{"compound": "LaCu4Al2", "space_group": "Pnma, no. 62", "method": "r²SCAN", "density [g/cm³]": 6.72, "energy above competing phases [meV/atom]": 23, "cohesive energy [eV/atom]": 4.14, "states at Fermi level [per eV per atom]": 0.34}
{"compound": "Li4Fe3Ti3Nb2O16", "space_group": "P1, no. 1", "method": "r²SCAN", "density [g/cm³]": 4.37, "energy above competing phases [meV/atom]": 45, "cohesive energy [eV/atom]": 5.90}
{"compound": "ZrNiSb", "space_group": "Pnma", "method": "r²SCAN", "density [g/cm³]": 8.45, "energy above competing phases [meV/atom]": 42, "cohesive energy [eV/atom]": 4.98, "states at Fermi level [per eV per atom]": 0.48}
{"compound": "HfFe3Co8Ga4", "space_group": "R-3m", "method": "r²SCAN", "density [g/cm³]": 9.53, "energy above competing phases [meV/atom]": 34, "cohesive energy [eV/atom]": 4.62, "states at Fermi level [per eV per atom]": 0.41}
{"compound": "W5CdB18", "space_group": "P3m1", "method": "r²SCAN", "density [g/cm³]": 8.88, "energy above competing phases [meV/atom]": 203, "cohesive energy [eV/atom]": 6.40, "states at Fermi level [per eV per atom]": 0.20}
{"compound": "SrMg9Cu3", "space_group": "C2/m, no. 12", "method": "r²SCAN", "density [g/cm³]": 3.07, "energy above competing phases [meV/atom]": 58, "cohesive energy [eV/atom]": 2.26, "states at Fermi level [per eV per atom]": 0.45}
{"compound": "FeNiAs4", "space_group": "P2/m, no. 10", "method": "r²SCAN", "density [g/cm³]": 7.29, "energy above competing phases [meV/atom]": -8, "cohesive energy [eV/atom]": 3.68, "states at Fermi level [per eV per atom]": 0.18, "experiment": "Fe0.5Ni0.5As2 (alloy, loellingite, Pnnm): density 7.28 g/cm³"}
{"compound": "RbGdHgS3", "space_group": "Cmcm, no. 63", "method": "r²SCAN+rVV10", "density [g/cm³]": 5.54, "energy above competing phases [meV/atom]": 24, "cohesive energy [eV/atom]": 3.98}
{"compound": "Pt3Sn", "space_group": "Pmmn, no. 59", "system": "non-spin-polarized", "method": "r²SCAN", "density [g/cm³]": 17.82, "cohesive energy [eV/atom]": 5.34, "states at Fermi level [per eV per atom]": 0.374}
{"compound": "K2AgP", "space_group": "Cmcm, no. 63", "method": "r²SCAN", "density [g/cm³]": 3.21, "energy above competing phases [meV/atom]": -42, "cohesive energy [eV/atom]": 2.44}
{"compound": "ordered CdTe0.25Se0.75", "space_group": "I-42m, no. 121", "method": "r²SCAN+rVV10", "density [g/cm³]": 5.66, "energy above competing phases [meV/atom]": 8, "cohesive energy [eV/atom]": 2.66}
{"compound": "Th3OsTe2", "space_group": "C2/m", "method": "r²SCAN+rVV10", "density [g/cm³]": 10.26, "energy above competing phases [meV/atom]": -37, "cohesive energy [eV/atom]": 6.46, "states at Fermi level [per eV per atom]": 0.80}
{"compound": "Sc4CS2", "space_group": "R-3m, no. 166", "method": "r²SCAN", "density [g/cm³]": 3.46, "energy above competing phases [meV/atom]": 66, "cohesive energy [eV/atom]": 5.69, "states at Fermi level [per eV per atom]": 0.24}
{"compound": "K4MgCl6", "space_group": "R-3c, no. 167", "method": "r²SCAN", "density [g/cm³]": 2.13, "energy above competing phases [meV/atom]": -6, "cohesive energy [eV/atom]": 3.41}
{"compound": "La4Zn3O9", "space_group": "Pnma", "method": "r²SCAN", "density [g/cm³]": 6.68, "energy above competing phases [meV/atom]": 55, "cohesive energy [eV/atom]": 5.72}
{"compound": "Cu2HgSnTeSe3", "space_group": "Cm, no. 8", "method": "r²SCAN+rVV10", "density [g/cm³]": 6.58, "energy above competing phases [meV/atom]": 30, "cohesive energy [eV/atom]": 3.16, "states at Fermi level [per eV per atom]": 0.02}
{"compound": "Fe5Al4Si", "space_group": "P4/mmm, no. 123", "method": "r²SCAN", "density [g/cm³]": 5.71, "energy above competing phases [meV/atom]": 28, "cohesive energy [eV/atom]": 4.47, "states at Fermi level [per eV per atom]": 0.39}
{"compound": "Sb2Se2S", "space_group": "R-3m, no. 166", "method": "r²SCAN+rVV10", "density [g/cm³]": 5.50, "cohesive energy [eV/atom]": 3.09}
{"compound": "La2Bi4O9", "space_group": "C2, no. 5", "method": "r²SCAN+rVV10", "density [g/cm³]": 8.40, "energy above competing phases [meV/atom]": 48, "cohesive energy [eV/atom]": 5.10}
{"compound": "Lu2IrIn", "space_group": "P4/mmm", "method": "r²SCAN+rVV10", "density [g/cm³]": 12.68, "energy above competing phases [meV/atom]": 15, "cohesive energy [eV/atom]": 5.66, "states at Fermi level [per eV per atom]": 0.52}
{"compound": "TiTa3", "space_group": "Fm-3m, no. 225", "method": "r²SCAN", "density [g/cm³]": 13.73, "energy above competing phases [meV/atom]": 62, "cohesive energy [eV/atom]": 7.08, "states at Fermi level [per eV per atom]": 1.37}
{"compound": "AgCd2GaS4", "space_group": "Pmn21", "method": "r²SCAN", "density [g/cm³]": 4.70, "energy above competing phases [meV/atom]": -1, "cohesive energy [eV/atom]": 3.17, "experiment": "density 4.726 g/cm³ (orthorhombic, X-ray density)"}
{"compound": "MgBeSi2N4", "space_group": "I-4, no. 82", "method": "r²SCAN", "density [g/cm³]": 3.19, "energy above competing phases [meV/atom]": 92, "cohesive energy [eV/atom]": 5.54}
{"compound": "Ta3Ag2N", "space_group": "P4132", "method": "r²SCAN", "density [g/cm³]": 14.37, "energy above competing phases [meV/atom]": 241, "cohesive energy [eV/atom]": 6.01, "states at Fermi level [per eV per atom]": 0.59}
{"compound": "Th3Pt4Zn4", "space_group": "Immm, no. 71", "method": "r²SCAN+rVV10", "density [g/cm³]": 13.35, "energy above competing phases [meV/atom]": -15, "cohesive energy [eV/atom]": 5.52, "states at Fermi level [per eV per atom]": 0.53}
{"compound": "ordered Mg0.5Zn0.5SnO3", "space_group": "R3, no. 146", "method": "r²SCAN", "density [g/cm³]": 6.28, "energy above competing phases [meV/atom]": 26, "cohesive energy [eV/atom]": 4.70}
{"compound": "Cu3PdO6", "space_group": "P2/m, no. 10", "method": "r²SCAN", "density [g/cm³]": 6.48, "energy above competing phases [meV/atom]": 53, "cohesive energy [eV/atom]": 3.84, "states at Fermi level [per eV per atom]": 0.24}
{"compound": "BaLaSn", "space_group": "I4/mmm", "method": "r²SCAN", "density [g/cm³]": 5.41, "energy above competing phases [meV/atom]": 30, "cohesive energy [eV/atom]": 3.80, "states at Fermi level [per eV per atom]": 0.50}
{"compound": "Zr3Ni4Ge4", "space_group": "Immm", "method": "r²SCAN", "density [g/cm³]": 8.06, "energy above competing phases [meV/atom]": -11, "cohesive energy [eV/atom]": 5.41, "states at Fermi level [per eV per atom]": 0.28}
{"compound": "HfZr2Rh3", "space_group": "Immm, no. 71", "method": "r²SCAN+rVV10", "density [g/cm³]": 10.47, "energy above competing phases [meV/atom]": -2, "cohesive energy [eV/atom]": 6.92, "states at Fermi level [per eV per atom]": 0.39}
{"compound": "Ca2MgSi2O7", "space_group": "P-421m", "method": "r²SCAN", "density [g/cm³]": 2.97, "energy above competing phases [meV/atom]": 21, "cohesive energy [eV/atom]": 6.15, "experiment": "density 2.944 g/cm³ (akermanite, from X-ray cell)"}
{"compound": "Mg15WSi16O48", "space_group": "Cm, no. 8", "method": "r²SCAN", "density [g/cm³]": 4.31, "energy above competing phases [meV/atom]": 297, "cohesive energy [eV/atom]": 5.79}